Compound  Space group  Case  Method  Remark  Result
NaLi2CuTiSe4  P-42m  at 2 GPa  DFT-HSE06  -  calculated band-gap energy 2.57 eV
omega-titanium  -  -  rev-vdW-DF2  doubtful: the average over energy may be far from the value at the Fermi level itself, and can even change the other way  average DOS within approximately ±0.2 eV of the Fermi level 1.051 states/eV per atom
monoclinic CaZnBr4  P2/m, no. 10  -  rev-vdW-DF2  -  calculated band-gap energy 2.75 eV
orthorhombic CoAl7  Pmmm, no. 47  -  SevenNet-l3i5 (machine-learned potential)  doubtful: it relaxed to a cell whose proportions differ from the given one's by over 8%  volume per atom 15.1 Å³ per atom
tetragonal Sr2SO  P4/mmm, no. 123  -  DFT-PBEsol  -  volume per atom 22.3 Å³ per atom
In2TeSe  R3m  -  DFT (LDA)  doubtful  elastic tensor component C44 15.10 GPa; polycrystalline Poisson's ratio ν (Hill average) 0.279
monoclinic RuCoNi  C2/m, no. 12  -  DFT-PBEsol  -  average DOS within approximately ±0.2 eV of the Fermi level 1.375 states/eV per atom; spin polarisation of the electronic states near the Fermi level -16.89 %; largest local magnetic moment (spin contribution) 1.372 Bohr magnetons
rhombohedral PbSnS2  R3m, no. 160  -  DFT-r2SCAN  -  calculated lowest direct bandgap 1.304 eV